First-principles data

formula & space group & system & theory & remark & result \\
\hline
zinc blende Zn$_{0.67}$Mg$_{0.33}$O doped with Al on 4.17% of cation sites, charge-compensated by cation vacancies on 2.08% of cation sites & - & zero pressure, one Zn$_{29}$Mg$_{16}$Al$_2$O$_{48}$ SQS & LDA & not checked against measurements & energy relative to the wurtzite phase 31.1 meV per formula unit \\
4H-silicon carbide & - & $\mathrm{Mg_{Si}}$-$\mathrm{Mg_{Si}}$ complex, 4H polytype, charge -1, spin 3/2, on the hexagonal site of Si and the quasi-cubic site of Si, about C1 symmetry, nucleus: C with 3 Si at 1.85 to 1.86 Å and 1 Mg at 2.15 Å, 3.49 Å from the atom with the most spin & HSE06 & - & principal ¹³C hyperfine coupling constant of smallest magnitude -1.00 MHz; ¹³C hyperfine tensor eigenvalue with the second-largest absolute value -1.29 MHz; principal ¹³C hyperfine coupling constant of largest magnitude 46.2 MHz; core polarisation term of the ¹³C isotropic HFCC -18.2 MHz \\
2H-MoS2 & P63/mmc & C on S's site next to C on S's site, 2H polytype, at the measured lattice, charge 0, D3h symmetry, local vibrational mode: the highest of 5, shared by the defect's C and C & r2SCAN & - & mode kinetic energy fraction on one of the two defect C atoms 0.47; fraction of the mode's kinetic energy on the other of the two defect C atoms 0.47; fraction of the mode's kinetic energy on a Mo atom 2.02 Å from the defect's C atom 0.02; angle of the mode eigenvector to the crystallographic c axis at the second of the defect's two carbon atoms 3 deg \\
MoP (molybdenum phosphide) & P-6m2 & iridium diffusing interstitially & optB86b-vdW on r²SCAN geometries & not checked against measurements & migration barrier in all three dimensions 1.88 eV; solution energy at the highest saddle point, relative to bulk Ir 7.39 eV \\